Simulation summary

Compound & Case & Method & Remark & Result \\
\hline
α-cristobalite SiO$_{2}$(101) with a single-silanol density of 4.9 nm⁻² & band of the rock of CH3 bonded to N (the higher in wavenumber of 2 such; 3 modes per cell) at the reacting site after the step Hf-O-H* + Zr(NMe2)4 → Hf-O-Zr(NMe2)3* + HNMe2 (earlier: HfCl4 binds at O-H and loses Cl as HCl, then H2O replaces the grafted group's Cl with OH, releasing HCl (three times)), 1.6 nm² per periodic cell & r²SCAN+rVV10 & not checked against measurements; the product may have lower forms & infrared band strength per cell for out-of-plane polarisation 30 km/mol \\
Si(100)-(2×1), with one OH and one H on each dimer, and every OH on the same side of the row & band of the Hf-O stretch of O bonded to Hf and Si (mixed with the motion of the slab's own bonds; Si-O stretch of O bonded to Hf and Si; one mode per cell) at the reacting site before the step O-H* + O-HfCl3* → (O)2HfCl2* + HCl (earlier: HfCl4 binds at O-H and loses Cl as HCl), 1.2 nm² cell & DFT (PBEsol) & not checked against measurements & infrared band strength per cell for out-of-plane polarisation 2.2 km/mol \\
hydroxylated ($\bar{1}$11)-oriented monoclinic HfO$_{2}$ surface with 2.3 × 10¹⁴ terminal and 2.3 × 10¹⁴ bridging OH per cm² & band of the bend of OH bonded to Hf (one mode per cell) at the reacting site before the step O-H* + SiH3(NSi2H6) → O-SiH3* + disilazane, 1.3 nm² per periodic cell & r²SCAN+rVV10 & not checked against measurements & infrared band strength per cell for out-of-plane polarisation 23 km/mol \\
uncovered GaAs(110) & band of the rock of CH3 bonded to N (the lower in wavenumber of 2 such; 3 modes per cell) at the reacting site after the step SiMe3(NMe2) → SiMe3* + NMe2*, 1.4 nm² per periodic cell & r²SCAN+rVV10 & not checked against measurements; the product may have lower forms & infrared band strength per cell for out-of-plane polarisation 1.6 km/mol \\
β-phase Si$_{3}$N$_{4}$ (0001) surface with areal densities of 6.0 NH$_{2}$/nm² and 6.0 NH/nm² & band of the umbrella of CH3 bonded to N (2 modes per cell) at the reacting site after the step N-H* + Mo(NtBu)2(NMe2)2 → N-Mo(NtBu)2(NMe2)* + HNMe2, 1.5 nm² per periodic cell & rev-vdW-DF2 & not checked against measurements; the product may have lower forms & infrared band strength per cell for out-of-plane polarisation 0.1 km/mol \\
pristine (0001) facet of alpha-Al$_{2}$O$_{3}$ & band of the antisymmetric Mo-F stretch of F bonded to Mo (one mode per cell) at the reacting site after the step MoF6 → MoF5* + F*, 1.4 nm² per periodic cell & rev-vdW-DF2 & not checked against measurements; the product may have lower forms; less sure, as it couples to atoms that were held & infrared band strength per cell for out-of-plane polarisation 0.2 km/mol \\
amorphous InGaZnO4 with 6.9 OH per nm² & band of the symmetric C-H stretch of CH3 bonded to Si (2 modes per cell) at the reacting site before the step O-H* + O-SiMe2(NMe2)* → (O)2SiMe2* + HNMe2 (earlier: SiMe2(NMe2)2 binds at O-H and loses NMe2 as HNMe2), 1.2 nm² cell & DFT (PBEsol) & not checked against measurements; one small patch, and a learned potential made the glass; rough, from few k-points & absolute IR intensity A per cell (E ∥ surface, both directions summed) 25 km/mol \\
bare Mo(110) surface & band of the in-plane vibration of H bonded to three Mo (mixed with the up-and-down vibration of H bonded to three Mo; 2 modes per cell) at the reacting site before the step Me* + H* → CH4 (earlier: CH4 dissociates at a bond to H), 1.1 nm² per periodic cell & DFT (PBEsol) & not checked against measurements & infrared band strength per cell for out-of-plane polarisation 0.5 km/mol \\
bare Ru(0001) & band of the antisymmetric Si-C stretch of CH3 bonded to Ru and Si (one mode per cell) at the reacting site before the step SiMe3* → SiMe2* + Me* (earlier: SiMe3(NMe2) dissociates at its bond to NMe2), 1.0 nm² cell & r²SCAN+rVV10 & not checked against measurements & infrared band strength per cell for out-of-plane polarisation 0.0 km/mol \\
bare Ir(111) surface & band of the antisymmetric deformation of CH3 bonded to Ir (mixed with the antisymmetric deformation of CH3 bonded to Ga; 2 modes per cell) at the reacting site after the step GaMe3 → GaMe2* + Me*, 1.0 nm² per periodic cell & rev-vdW-DF2 & not checked against measurements; the product may have lower forms & infrared band strength per cell for out-of-plane polarisation 0.2 km/mol \\
W(110) with 0.5 ML O in threefold hollows, (2×1) & band of the antisymmetric C-H stretch of CH3 bonded to N (3 modes per cell) at the reacting site after the step SiMe3(NMe2) → SiMe3* + NMe2*, 1.1 nm² per periodic cell & rev-vdW-DF2 & not checked against measurements; the product may have lower forms & infrared band strength per cell for out-of-plane polarisation 5.8 km/mol \\
hydrogen-covered (100) face of Si$_{0.5}$Ge$_{0.5}$ (2×1 phase, one H bound to each dimer atom) & band of the N-C stretch of CH2 bonded to C and N (mixed with the N-C stretch of CH3 bonded to N; the higher in wavenumber of 2 such; 3 modes per cell) at the reacting site after the step Si-H* + Hf(NEtMe)4 → Si-Hf(NEtMe)3* + HNEtMe, 1.2 nm² per periodic cell & DFT (PBEsol) & not checked against measurements; one random arrangement of the alloy; the product may have lower forms; rough, from few k-points & absolute IR intensity A per cell (E ∥ surface, both directions summed) 60 km/mol \\